Simulation summary

| formula | symmetry | system | method | remark | result |
|---|---|---|---|---|---|
| Ca₂B₂O₅ | P2₁2₁2₁, No. 19 | (102) slab, O (out of CaBO₂) termination above Ca (out of CaO), BO, O (out of CaO), CaBO (out of CaBO₂) and CaO₂, from the bulk band edges | HSE06 | - | electron affinity -0.04 eV |
| GeAs₂O₄ | P2₁/c, No. 14 | - | r2SCAN with HSE06 band edges | Its two limits cross in one growth, so at every Fermi level some native defect's formation energy is below zero, and by these energies the crystal would disorder or decompose in that growth | p-type limit of E_F − E_V 1.75 eV; depth of the n-type pinning level below E_C 2.48 eV |
| EuAuIn intermetallic | Pnma, No. 62 | neutral missing Eu atom, Eu-rich regime | r2SCAN | - | defect formation enthalpy ΔH_f 2.44 eV |
| SrSeO3 | P21/m | Ni on Sr's site | r2SCAN with HSE06 band edges | - | ZPL (h⁺ capture at q = -1) 3.76 eV; relaxation energy for hole capture in charge state -1 1.32 eV; average phonon energy for hole capture in charge state -1 38 meV; classical activation energy for non-radiative capture of a hole by the defect with charge -1 1.13 eV; peak photon energy emitted if hole capture by the -1 charge state is radiative 2.44 eV; luminescence band width at 300 K for capture of a hole by the defect with charge -1 0.67 eV |